DFT results

Formula  Case  Theory  Remark  Result
clean (111) surface of rhodium  surface Rh atom (bonded to 9 Rh, and to Cl of the adsorbate; level with the adsorbate-free surface's top heavy atom; one of 6 alike) beside reacted MoOCl4 (split into Cl2MoO (on Rh) and 2 × Cl (on Rh)), coverage 1.01 per nm²  r2SCAN on r2SCAN+rVV10 geometries  other products may be lower  ground-state Bader charge of Rh 0.07 e; QTAIM charge of Rh in the presence of the core hole, including the hole's charge -0.05 e; difference between the highest and lowest initial-state Rh 3d5/2 shifts of like atoms 0.18 eV
Rh interstitial in a-MgAl2O4  charge 0, mean over cells  r2SCAN  a learned potential made the glass  atoms-in-molecules charge of Rh in the pre-migration state -0.23 e; total magnetic moment in the initial state of migration 1 μB; nearest-neighbor distance of Rh in the initial state of migration 2.08 angstrom; distortion energy of the amorphous matrix in the initial state of migration 1.06 eV